We ran PET-MAD-S 1.6 (machine-learned potential) on RbICl6 (space group R-3m) and found that its atomic volume is 31.2 Å³ per atom.